r2SCAN predicts that AgHg2AlSe4 (#121) has an a-axis lattice constant of 6.093 Å, a c lattice constant of 11.64 Å, a ρ of 6.548 g/cm³ and an average nearest-neighbor distance of 2.504 Å.

r2SCAN predicts that alpha-tungsten has an a-axis lattice constant of 3.168 Å, a ρ of 19.20 g/cm³ and an average nearest-neighbor distance of 2.744 Å. When it is measured, a = 3.165 Å (α, bcc, 298 K) and the density is 19.3 g/cm³ (cubic).

r2SCAN predicts that ordered Sc0.75Al0.25N (#221) (at 5 gigapascals) has an a-axis lattice constant of 4.390 Å, a ρ of 4.278 g/cm³, an average nearest-neighbor distance of 2.195 Å, a d_min(Sc–first shell) of 2.195 Å, a largest Sc–ligand distance in the first coordination shell of 2.195 Å and a volumetric change of -2.154 %.

HSE06 predicts that Fr2AsOCl4F (I4mm) (-0.8% uniaxial strain along [001]) has an a-axis lattice constant of 7.204 Å, a c lattice constant of 10.67 Å, a ρ of 4.183 g/cm³, an average nearest-neighbor distance of 2.422 Å, a d_min(O–first shell) of 1.650 Å and a largest O–ligand distance in the first coordination shell of 1.650 Å.